[HSE] Ti₈Al₂BiSb (space group P1̄): atomic volume = 17 Å³/atom
[HSE] ordered Na₀.₅Li₀.₅AuF₄ (space group C2/m), +2.4% (001) biaxial strain: largest F–ligand distance in the first coordination shell = 1.932 Å, εzz (z normal to the (001) plane) = -1.625 %
[rVV10] ScSiSe₃ (space group R3̄) (remark: doubtful: two programs disagree under rVV10): hole conductivity effective mass (directional harmonic mean) = 2.342 m0
[HSE] TaSbV₂O₁₀ (space group Amm2): calculated energy band gap = 3.1 eV
[PET-OMat-S (machine-learned potential)] LaPdSi (space group I4₁md): atomic volume = 23 Å³/atom
[PET-OMat-S (machine-learned potential)] PbGe₅ (space group P3m1): heat of formation = 0.1 eV per atom
[GGA-PBEsol] K₂NiSe₂ (space group Immm): atomic volume = 25 Å³/atom
[r²SCAN] IrPS (space group P2₁3), uniaxial strain ∥ [001]: +1.2%: E_strained − E_unstrained = 2.899 meV atom⁻¹, uniaxial stress σ (positive in tension) = 5.044 GPa
[HSE12s+SOC] PdPtGe (space group P4/nmm): mean density of states in a window of roughly ±0.2 eV centred on EF = 0.138 states/eV per atom
[DFT-LDA] SrLaAsS (space group R3m) (remark: doubtful: it includes the strain energy of another functional's geometry): heat of formation = -1.8 eV per atom
[GGA-PBEsol] Ca₄As₂HI (space group R3̄m): hole conductivity effective mass (directional harmonic mean) = 0.629 m0, arithmetic mean of the Voigt and Reuss shear moduli = 17.08 GPa, E_VRH = 43.51 GPa, elastic stiffness constant C11 = 66.39 GPa, elastic stiffness constant C12 = 27.30 GPa
[r²SCAN] ordered Cd₀.₅Zn₀.₅Se₀.₇₅Te₀.₂₅ (space group C2): B0 = 54 GPa
[HSE] CdPbO₃ (space group R3̄): electron band mass = 0.16 m0
[MACE-MPA-0 (machine-learned potential)] ordered GeS₀.₂Se₀.₆Te₀.₂ (space group R3m), external pressure of 6 GPa (remark: doubtful: this method may have relaxed the cell to another structure than the given one; without LO-TO splitting): maximum zone-center phonon frequency (no LO-TO splitting) = 214 cm⁻¹
[PET-OMat-S+D3(BJ) (machine-learned potential)] LiTiRuP (space group F-43m): lowest q = 0 optical phonon frequency ν_opt (minus sign if imaginary) = 263.4 cm⁻¹
[r²SCAN] CaCoOS (space group Cmc2₁): largest Ca–ligand distance in the first coordination shell = 2.273 Å
[r²SCAN] Nb₆Cr (space group C2/m), uniaxial strain ∥ [100]: +0.5%: mean density of states in a window of roughly ±0.2 eV centred on EF = 1.223 states/eV per atom, E_strained − E_unstrained = 0.151 meV atom⁻¹, uniaxial stress σ (positive in tension) = 0.178 GPa
[HSE] CoNi₃In₄ (space group Im3̄m): B0 = 122 GPa
[r²SCAN] CsK₂BiF₆ (space group R3), external pressure of 1.5 GPa (remark: doubtful: two programs disagree under PBEsol): unit-cell parameter c = 15.60 Å
[DFT-LDA] AgMnCdAlO₄ (space group I4̄): total magnetic moment per atom = 0.6 μ_B/atom
[r2SCAN+rVV10] KNaPb2Br6 (space group R3), +2.4% uniaxial strain along [1-100], other dimensions held: E_strained − E_unstrained = 1.770 meV atom⁻¹, uniaxial stress σ (positive in tension) = 0.663 GPa
[DFT-LDA] InAlPAs (space group Pmm2), +0.75% uniaxial strain along [001]: calculated energy band gap = 0.9 eV
[HSE] magnesium cyanamide (space group R3̄m): atomic volume = 11 Å³/atom
[GGA-PBEsol] ordered BaRhSi₁.₅Ge₁.₅ (space group C2), uniaxial strain ∥ [001]: -1.5% (remark: without LO-TO splitting): maximum zone-center phonon frequency (no LO-TO splitting) = 353 cm⁻¹
[MACE-MPA-0+D3(BJ) (machine-learned potential)] cubic CaSiO3 perovskite (space group Pm-3m), +2% uniaxial strain along [001]: lowest q = 0 optical phonon frequency ν_opt (minus sign if imaginary) = 216.9 cm⁻¹
[MS2] LiTaOsSn (space group F4̄3m): calculated Eg^dir = 1.632 eV
[GGA-PBEsol] PdNiSi₂ (space group Pmm2): electron-phonon resistivity at 300 K = 13 uOhm cm
[GGA-PBEsol] KAsS2 (space group P-3m1): atomic volume = 23 Å³/atom
[GGA-PBEsol] ordered Ti₀.₅Zr₀.₅ (space group P2₁/m), lattice fixed to that of TiTa: nearest-neighbor distance averaged over all atoms = 2.735 Å, avg. NN distance at the Zr site (14 neighbors) = 3.013 Å
[r²SCAN] TaNbMo₃ (space group R3m): a-axis lattice constant = 4.517 Å, unit-cell parameter c = 14.01 Å, mass density = 11.30 g/cm^3, nearest-neighbor distance averaged over all atoms = 2.742 Å
[HSE] NaCsSeO₄ (space group I4̄): atomic volume = 24 Å³/atom
[r²SCAN] Ru₃RhSn₈ (space group P422), ε_biax = +2% in the (100) plane, all other strains zero (remark: without LO-TO splitting): maximum zone-center phonon frequency (no LO-TO splitting) = 209 cm⁻¹